Simulation summary

Compound  Space group  System  Functional  Remark  Result
CuSbF2Br2  P4mm  -  SevenNet-0 (machine-learned potential)  doubtful: it includes the strain energy of another functional's geometry  heat of formation -1.20 eV atom⁻¹
ordered Sn0.5Ge0.5Se  -  two-dimensional crystal, isotropic in-plane strain of +4.8%  DFT (PBEsol)  -  directionally averaged hole effective mass (harmonic mean) 0.577 m_e
InAlO3  Pm-3m  same cell size and shape as LaAlO3  DFT (PBEsol)  -  density of states within about 0.2 eV of the Fermi energy 0.309 states/eV per atom
NaLuTi2O6  Amm2  under 7.5 GPa pressure  DFT (PBE)  doubtful: the k-points may have missed a band edge, or a crossing of bands  m_e* 1.41 m_e